DFT results

| formula | symmetry | functional | result |
|---|---|---|---|
| Ta-Co-Al compound Ta2Co2Al | P4/mbm | r2SCAN | absolute value of the spin moment μ_S at the Co site (SOC included) 0.86 μ_B |
| RbLuMnTe3 (rubidium lutetium manganese telluride) | Cmcm | r²SCAN+rVV10 shifted to the HSE06 gap | calculated onset energy in excess of the band gap E_g 0.25 eV; photon energy at which the direct absorption coefficient reaches 10 μm⁻¹ 2.72 eV; α_dir(589 nm) 0.00 per μm; ideal PCE at 0.5 μm absorber thickness (direct transitions only) 11.4 % |
| C14H11ClN2O4S | P21 | r²SCAN+rVV10 | 2p-projected electron count per C site in the occupied bands 2.7; C 2p-band center vs. VBM (occupied states) -4.55 eV; 1s-projected electron count per H site in the occupied bands 0.6; H 1s-band center vs. VBM (occupied states) -5.99 eV; 2p-projected electron count per O site in the occupied bands 4.8; O 2p-band center vs. VBM (occupied states) -3.46 eV |
| Pd-In-Al compound Pd4InAl3 | R-3m | r2SCAN | product of resistivity and electron mean free path along the least favourable axis 10.0 ×10⁻¹⁶ Ω m² |